Calculated properties

CsRb2MgCl5 (space group Immm)
functional: PET-OMat-S (machine-learned potential)
VRH shear modulus G: 8.45 GPa
Young's modulus (Voigt–Reuss–Hill average): 21.78 GPa
polycrystalline Poisson's ratio ν (Hill average): 0.289
longitudinal sound velocity v_l (polycrystalline): 3.179 km s⁻¹
polycrystalline shear wave velocity: 1.730 km s⁻¹
Debye temperature Θ_D from the average sound velocity: 179.1 K

Cs5AuO2S (space group P4/mmm)
functional: LDA
VRH shear modulus G: 8.82 GPa
Young's modulus (Voigt–Reuss–Hill average): 23.88 GPa
C11: 46.37 GPa
C12: 10.36 GPa
C13: 18.20 GPa

ordered Cs1.5Rb0.5Te (space group P-4m2)
functional: PET-OMat-S (machine-learned potential)
VRH shear modulus G: 4.16 GPa
Young's modulus (Voigt–Reuss–Hill average): 10.95 GPa
C11: 15.60 GPa
C12: 8.04 GPa
C13: 6.40 GPa
C33: 17.12 GPa

LaRu2In2C (space group P4/mmm)
functional: PET-OMAD-S (machine-learned potential)
VRH shear modulus G: 77.66 GPa
Young's modulus (Voigt–Reuss–Hill average): 195.8 GPa
C11: 268.6 GPa
C12: 108.1 GPa
C13: 84.33 GPa
C33: 174.4 GPa

InGa2Zn (space group R-3m)
functional: PET-MAD-S 1.6 (machine-learned potential)
VRH shear modulus G: 8.42 GPa
Young's modulus (Voigt–Reuss–Hill average): 23.96 GPa
C11: 56.33 GPa
C12: 44.94 GPa
C13: 50.88 GPa
C33: 78.95 GPa

Co2CdGe2 (space group P-3m1)
functional: SevenNet-l3i5 (machine-learned potential)
VRH shear modulus G: 36.70 GPa
Young's modulus (Voigt–Reuss–Hill average): 100.1 GPa
C11: 157.3 GPa
C12: 96.11 GPa
C13: 71.35 GPa
C33: 344.2 GPa

Cd3Zn3Se2Te4 (space group Cm)
functional: MACE-MPA-0 (machine-learned potential)
VRH shear modulus G: 16.46 GPa
Young's modulus (Voigt–Reuss–Hill average): 43.58 GPa
polycrystalline Poisson's ratio ν (Hill average): 0.323
longitudinal sound velocity v_l (polycrystalline): 3.430 km s⁻¹
polycrystalline shear wave velocity: 1.753 km s⁻¹
Debye temperature Θ_D from the average sound velocity: 186.0 K

TiCo2Ni (space group P4/mmm)
functional: MACE-MPA-0 (machine-learned potential)
VRH shear modulus G: 114.8 GPa
Young's modulus (Voigt–Reuss–Hill average): 292.2 GPa
C11: 324.7 GPa
C12: 151.7 GPa
C13: 169.6 GPa
C33: 301.3 GPa

BaCaBiF (space group P4/nmm)
functional: SevenNet-l3i5+D3(BJ) (machine-learned potential)
VRH shear modulus G: 3.63 GPa
Young's modulus (Voigt–Reuss–Hill average): 10.45 GPa
C11: 29.81 GPa
C12: 26.38 GPa
C13: 28.76 GPa
C33: 41.43 GPa

InAl2As3 (space group I-4m2)
functional: r²SCAN
VRH shear modulus G: 38.81 GPa
Young's modulus (Voigt–Reuss–Hill average): 98.26 GPa
C11: 130.4 GPa
C12: 27.80 GPa
C13: 52.37 GPa

Ti2CuAl5 (space group Cmmm)
functional: PET-MAD-S 1.6 (machine-learned potential)
VRH shear modulus G: 70.44 GPa
Young's modulus (Voigt–Reuss–Hill average): 171.9 GPa
polycrystalline Poisson's ratio ν (Hill average): 0.220
longitudinal sound velocity v_l (polycrystalline): 6.900 km s⁻¹
polycrystalline shear wave velocity: 4.134 km s⁻¹
Debye temperature Θ_D from the average sound velocity: 554.4 K

Ba2Au3Ga (space group Pmm2)
functional: PET-MAD-S 1.6 (machine-learned potential)
VRH shear modulus G: 19.23 GPa
Young's modulus (Voigt–Reuss–Hill average): 51.17 GPa
polycrystalline Poisson's ratio ν (Hill average): 0.330
longitudinal sound velocity v_l (polycrystalline): 2.882 km s⁻¹
polycrystalline shear wave velocity: 1.451 km s⁻¹
Debye temperature Θ_D from the average sound velocity: 158.9 K

SrLaCuGa (space group F-43m)
functional: PET-MAD-S 1.6 (machine-learned potential)
VRH shear modulus G: 16.87 GPa
Young's modulus (Voigt–Reuss–Hill average): 44.79 GPa
C11: 65.57 GPa
C12: 32.19 GPa
C44: 16.98 GPa
polycrystalline Poisson's ratio ν (Hill average): 0.328

SrMgSe4 (space group I222)
functional: MACE-MPA-0 (machine-learned potential)
VRH shear modulus G: 14.08 GPa
Young's modulus (Voigt–Reuss–Hill average): 37.43 GPa
polycrystalline Poisson's ratio ν (Hill average): 0.329
longitudinal sound velocity v_l (polycrystalline): 3.531 km s⁻¹
polycrystalline shear wave velocity: 1.782 km s⁻¹
Debye temperature Θ_D from the average sound velocity: 199.0 K

SnPbCdO2Cl2 (space group Cm)
functional: rVV10
VRH shear modulus G: 15.48 GPa
Young's modulus (Voigt–Reuss–Hill average): 40.64 GPa
frequency of the highest optical mode at Γ in the computed cell: 441.4 1/cm
excess enthalpy over a mechanical mixture of C2/m Sn2CdO2Cl2 and C2/m Pb2CdO2Cl2: -3.692 meV/atom
polycrystalline Poisson's ratio ν (Hill average): 0.313

HfPdCuIn (space group F-43m)
functional: PET-OMat-S (machine-learned potential)
VRH shear modulus G: 37.71 GPa
Young's modulus (Voigt–Reuss–Hill average): 103.2 GPa
C11: 151.3 GPa
C12: 120.8 GPa
C44: 67.96 GPa
polycrystalline Poisson's ratio ν (Hill average): 0.369